Simulation summary

Compound	Case	Functional	Remark	Result
bare a-InGaZnO4	N atom (bonded to 2 C and Hf, and to Zn of the surface) of intact adsorbed Hf(NMe2)4, coverage 0.86 × 10¹⁴ cm⁻²	r2SCAN on r2SCAN+rVV10 geometries	one small patch, and a learned potential made the glass; partly dissociated, with a bond stretched by over 18%	Bader charge on N in the ground state -1.27 e; Bader charge of N with the core hole (hole charge included) -1.21 e; adsorbate's uptake of Bader electrons in response to core ionisation (overstates the charge transfer) 0.28
reaction W(CO)2(N2)(g) + e⁻ → W(CO)2⁺(g) + N2(g) + 2e⁻	-	CCSD(T)//ωB97X-D3(BJ)	not checked against measurements; some of this molecule's thresholds have a large triples correction; a ground state's spin is unsure	thermochemical onset at 0 K 8.67 eV
the gas-phase dissociation RhCp(CO)(py) → RhCp(CO) + pyridine	py: pyridine	ωB97M-V//ωB97X-D3(BJ)	not checked against measurements; a ground state's spin is unsure	D_0 1.44 eV
TiN(001)/a-HfO2/TiN(001) MIM structure	Ti atom (bonded to 6 N at 2.09 to 2.13 Å; 4.2 Å into the electrode from the electrode's outer plane) in a stack	PBEsol ΔSCF on r2SCAN geometries	atoms' shifts narrowly missed their lab check; one small model of the interface; the stack has a lower, rebuilt form	Ti 2p3/2 binding energy relative to the Fermi level, calibrated to one measured line 455.60 eV; Ti 2p binding energy shift relative to the average peak position in the electrode interior -0.01 eV; Ti 2p core-level shift in the initial-state approximation, referenced to the mean line inside the electrode -0.01 eV; final-state (screening) contribution to the Ti 2p binding-energy shift, referenced to the electrode-interior average 0.00 eV
BuSH adsorbed on Si(100)-(2×1), with one OH and one H on each dimer, and every OH on the same side of the row	molecularly adsorbed at 0.85 per nm²	RPBE-D3//r2SCAN+rVV10	not checked against measurements	E_ad (negative values indicate attraction to the surface) -0.62 eV
gas-phase dissociative ionization e⁻ + SiMe3I → SiMe3⁺ + I + 2 e⁻	-	r2SCAN-D4//ωB97X-D3(BJ)	not checked against measurements	thermochemical onset at 0 K 9.71 eV
reaction TiCl* + H* → Ti* + HCl* on Al-terminated γ-TiAl(110)	-	rev-vdW-DF2	this method puts whole depositions too far uphill	reaction energy at infinite separation of the adsorbed species 2.53 eV
clean W(110)	reaction Hf(NMe2)4 → C8H23HfN4* + H* (by C-H scission; Hf(NMe2)4 = tetrakis(dimethylamido)hafnium) at a full inhibitor layer of trimethoxy(phenyl)silane (bound by SiPh(OMe)3 → SiC9H13O3* + ½ H2; 1.3 per nm²), A = 1.48 nm² per cell	r2SCAN+rVV10	-	d(C–H) of the reacting pair at the TS 1.52 angstrom; d(H–W) of the reacting pair at the TS 1.84 angstrom; d(C–W) of the reacting pair at the TS 2.31 angstrom
isolated system of one neutral hydrogen atom and one neutral sulfur atom	lowest-energy state found, with respect to the isolated atoms	scalar-relativistic MP2	not checked against measurements	energy relative to the separated atoms at R = 0.05 Å 3331.5 eV; energy relative to the separated atoms at R = 0.07 Å 2141.1 eV; energy relative to the separated atoms at R = 0.1 Å 1286.5 eV; energy relative to the separated atoms at R = 0.125 Å 908.7 eV; energy relative to the separated atoms at R = 0.15 Å 671.7 eV; energy relative to the separated atoms at R = 0.2 Å 405.1 eV
the gas-phase dissociation ZnEt2(NMe3)⁺ → ZnEt(NMe3)⁺ + C2H5	-	ωB97M-V//ωB97X-D3(BJ)	not checked against measurements	0 K dissociation energy 0.54 eV
amorphous SiO2 with 4.1 OH per 100 Å² of surface	tetrakis(ethylmethylamido)hafnium adsorbed on a full inhibitor layer of butylphosphonic acid (bound by BuPO3H2 + OH* → PC4H10O3* + H2O; 3.4 per nm²), A = 1.45 nm² per cell	r2SCAN+rVV10	not checked against measurements; one patch of a glass that a learned potential made; the slab has a lower form	molecular E_ads, negative for exothermic adsorption -0.96 eV
the gas-phase dissociation SiH3(tBu) → SiH2(tBu) + H	-	B2GP-PLYP-D3(BJ)//ωB97X-D3(BJ)	not checked against measurements	D_0 3.85 eV
the reaction SiHCl* → SiH* + Cl* on Si-terminated CoSi2(111)	-	rev-vdW-DF2	the barrier may be too low, as DFT didn't follow the whole path	length of the breaking Si-Cl bond in the transition state 3.05 angstrom; rigid-slab imaginary frequency at the first-order saddle point, given as a positive number 66 cm⁻¹; net charge on the adsorbate at the saddle point (Bader partitioning) -0.42 e; zero-point vibrational energy correction to the forward reaction barrier -0.04 eV
Mg-substituted polar orthorhombic ZrO2 with Mg on 3.12% of cation sites and 1.56% of the O sites vacant to compensate it	in-plane cell vectors of the polar phase's (001) plane scaled by 0% biaxial strain, own orientation of lowest energy, one special quasi-random Zr31MgO63 cell	LDA	not checked against measurements	minimum pseudocubic lattice parameter 5.014 angstrom; middle pseudocubic lattice parameter 5.042 angstrom; largest of the three pseudocubic cell lengths 5.203 angstrom
gaseous [TiF4]2	-	PBE0-D3(BJ)	-	dipole moment 0.01 D; E(HOMO) -12.46 eV; calculated ΔE_HOMO-LUMO 8.76 eV; zero-point vibrational correction 53.8 kJ/mol; standard-state entropy at 298 K 467 J/(mol K); harmonic vibrational frequency of the most intense IR band 822 cm⁻¹
Ru(EtCp)2 adsorbed on Ru(0001) precovered with 7.5 NH per nm²	in-plane cell area 1.59 nm²	optB88-vdW//rev-vdW-DF2	the same calculation in rev-vdW-DF2 missed its lab check on clean surfaces	adsorption energy, with more negative values meaning stronger binding -1.33 eV
H transfer from adsorbed SiH2F to the Si/Ti-terminated C54-TiSi2(131) surface (unit cell with a < b < c) to give SiHF* and H*	-	harmonic transition-state theory on optB88-vdW//rev-vdW-DF2	the same calculation in rev-vdW-DF2 missed its lab check on barriers	200 °C forward rate constant, log10(k/s⁻¹) 8.0; 300 °C forward rate constant, log10(k/s⁻¹) 9.0; 400 °C forward rate constant, log10(k/s⁻¹) 9.6; log10 k_b (s⁻¹ per site, unit coverages) at 300 °C 9.5
F⁻-induced Si–Si bond scission in the silicon model cluster SiH2(OH)–SiH3 in water	plus 3 explicit H2O, etchant conc. 1 M, proceeding associatively	ωB97M-V/SMD//B3LYP-D4	this method missed its lab check	free energy of the pre-reaction complex with respect to the isolated reactants at 25 °C 21.9 kJ/mol; Gibbs free energy of the first transition state (Si-F bond formation) relative to the separated reactants at 25 °C 47.4 kJ/mol; ΔG for forming the first intermediate, an adduct, from the separate reactants at 25 °C 29.7 kJ/mol; Gibbs free energy of TS2 (Si–Si bond cleavage) relative to the separated reactants at 25 °C 48.2 kJ/mol; relative free energy of the bond-cleaved second intermediate bearing a new group on its center (25 °C, sum of isolated reactants set to zero) 41.9 kJ/mol; G(product complex) − G(separated reactants) at 25 °C -71.1 kJ/mol
WO3(001) (monoclinic, clean surface)	ordered monolayer of the carboxylic acid C12H24O3 (R-COOH → RCOO* + H*, R = 11-hydroxyundecyl, H* on a surface anion), coverage 3.69 molecules nm⁻², 2 per surface cell	BEEF-vdW on rev-vdW-DF2 geometries	not checked against measurements; protons moved, so the layer isn't quite the equation's product	average reaction energy per adsorbate (uncoated surface and gas as reference, negative = favourable) -1.68 eV
an extra Cu atom in amorphous As2Se3	charge 0, mean over cells	r2SCAN+rVV10 on r2SCAN geometries	not checked against measurements; a learned potential made the glass; charge or spin leaves the guest in some cells; the guest binds to a flaw of the glass in some cells	overall barrier to travel 10 Å from the most stable position 0.79 eV
Sc-substituted polar orthorhombic ZrO2 with Sc on 6.25% of cation sites and 1.56% of the O sites vacant to compensate it	(111) thin film, in-plane biaxial strain 0%, one Zr30Sc2O63 quasirandom supercell, homogeneous ferroelectric switching along the Pbcm path in which O²⁻ penetrates the cation planes	r2SCAN+rVV10	this method missed its lab check; real films switch at far lower fields	forward-switching intrinsic E_c, from the steepest gradient of the energy–polarization path 15.1 MV/cm; backward intrinsic coercive field (maximum-slope estimate from the switching path) 14.5 MV/cm
gaseous BCl(OiPr)⁻	in loosely held pieces, anion of: chloro(isopropoxo)boron	ωB97M-V//ωB97X-D3(BJ)	-	2S+1 (ground state) 1
H-terminated Si0.5Ge0.5(100)-(2×1) with one H per dimer atom	etch step (*Ge)(*GeH)(*Si)SiF + HF(g) + H2O(g) → (*GeH)(*Si)SiF2 + *GeH + H2O(g) (HF breaking the Si-Ge back bond, with H2O as the proton's relay), Si site, nearest neighbors before the step: F 1.61 Å, Si 2.36 Å, Ge 2.39 Å, Ge 2.46 Å, bond broken: 2.39 Å, cell area: 1.22 nm²	RPBE//r2SCAN+rVV10	r2SCAN+rVV10 missed its lab check on barriers; a higher saddle may lie on the way; one random arrangement of the alloy; the saddle covers only a later part of the step	reaction barrier measured from the adsorbed initial state 1.37 eV; transition state energy E_TS referenced to the free reactants 1.10 eV
amorphous In-Ga-Zn oxide (In:Ga:Zn = 1:3:2)	Zn atom (bonded to 4 O; 3.15 Å from the defect) at interstitial H (charge +1; as a hydroxyl; nearest metals Ga at 2.3 Å, Zn at 2.7 Å, In at 2.7 Å, Ga at 2.9 Å and In at 2.9 Å)	r²SCAN	not checked against measurements; a learned potential made the glass; without the cell's charged background, about 0.2 eV higher per unit of positive charge; with the core hole its sign may differ	initial-state ΔBE(Zn 1s) vs. the Zn mean in the defect-free film 0.15 eV; initial-state ΔBE(Zn 1s) vs. the same atom without the defect 0.02 eV
reaction of adsorbed H2 with adsorbed Cl to give adsorbed HCl and adsorbed H on Mo(110) pre-covered with 8.9 Cl atoms per nm²	in-plane cell area 1.12 nm²	RPBE//rev-vdW-DF2	the barrier may be too high, as the path starts above the reactants' lowest state; the layer rearranges into a higher form than its reference, and a lower one may exist	reaction barrier referenced to the separately adsorbed reactants 0.86 eV
vacant O site near the boundary between non-crystalline Al2O3 and non-crystalline InGaZnO4	2.4 Å into the amorphous InGaZnO4 from interface 1, total charge 0, reaction: the O vacancy + H2 → 2 H on its cations	HSE06	one path at one site in one model; not checked against measurements	activation energy for the reverse reaction, E_a,r 1.50 eV
isolated system of one neutral hafnium atom and one neutral gold atom	most stable electronic state found within the spin-unrestricted approach	scalar-relativistic r2SCAN	-	⟨S²⟩ at 1 Å 3.76; ⟨S²⟩ at 1.1 Å 3.76; ⟨S²⟩ at 1.2 Å 3.76; ⟨S²⟩ at 1.3 Å 3.76; ⟨S²⟩ at 1.4 Å 3.76; ⟨S²⟩ at 1.5 Å 3.76
amorphous ternary oxide containing indium and zinc in a mole ratio of 1 to 1	In atom (neighbours O at 2.08, 2.11, 2.16, 2.21, 2.23 and 2.51 Å; nearest metal Zn at 3.00 Å; 3.27 Å from the defect) at interstitial H (charge 0; as H on metal; nearest metals Zn at 1.8 Å, Zn at 1.8 Å, In at 2.9 Å, In at 3.0 Å and Zn at 3.2 Å)	r²SCAN	a learned potential made the glass; the structure isn't a minimum in HSE06; this form is never the stable one in HSE06	spin-up minus spin-down s-electron count in the atomic PAW sphere -0.001 electrons; p component of the local spin magnetization in the PAW sphere -0.002 electrons; d spin density integrated over the atom's PAW sphere 0.000 electrons
NH2/NH-terminated amorphous Si3N4 (4.3 NH2/nm², 4.3 NH/nm²)	bis(ethylcyclopentadienyl)ruthenium adsorbed on a full inhibitor layer of CF3COOH (bound by CF3COOH + NH2* → C2O2F3* + NH3; 3.4 per nm²), surface cell area 1.16 nm², p = 10 Pa	transition-state theory on rev-vdW-DF2//r2SCAN+rVV10	not checked against measurements; one patch of a glass that a learned potential made; the slab has a lower form; with estimated vibrations	log₁₀ of the equilibrium fractional surface coverage of the undissociated molecule at 250 °C, reactions excluded -9.7
hydroxylated α-Al2O3(0001) (15.3 bridging OH/nm²)	F atom (bonded to 2 Al of the surface) of reacted SnF4 (split into F3HOSn (with OH from the slab, on O) and F (on Al)), coverage 0.73 × 10¹⁴ cm⁻²	r2SCAN+rVV10	other products may be lower	shortest F–Al bond length to the surface 1.77 angstrom; d_max(F–Al_surf) 1.96 angstrom; height above the topmost non-hydrogen atom of the adsorbate-free surface -0.1 angstrom
gas-phase reaction MoF5(NH2) → MoF5 + NH2	-	CCSD(T)//PBE0-D3(BJ)	not checked against measurements	bond strength as the dissociation enthalpy at T = 298 K 221.7 kJ/mol
interstitial H in amorphous In-Ga-Zn oxide (In:Ga:Zn = 1:2:1)	171-atom sample no. 1	DD-PBE0 + transition-state theory with r2SCAN prefactors	a learned potential made the glass; the activation energy is too high, to judge by measurements	log10(D [cm²/s]) (q = +1, T = 100 °C) -19.2; log10(D [cm²/s]) (q = +1, T = 200 °C) -15.4; log10(D [cm²/s]) (q = +1, T = 300 °C) -12.9; log10(D [cm²/s]) (q = +1, T = 400 °C) -11.2